First-principles data

wurtzite GaN, (0001)-plane biaxial strain: -1%; r²SCAN; static dielectric constant: 9.7; vs measured: unstrained GaN (wurtzite, P63mc): static permittivity = 8.9
Mg2GeO4 in P-3m1, +1% biaxial strain in the (0001) plane; PBE; static dielectric constant: 9.6
GaO6Sc3 in #148, P = 3 GPa; PBE; static dielectric constant: 17.7
zinc-blende AlAs, uniaxially strained by +1.2% along [001]; PBE; static dielectric constant: 11.6; vs measured: unstrained AlAs (zincblende, F-43m): static permittivity = 10.06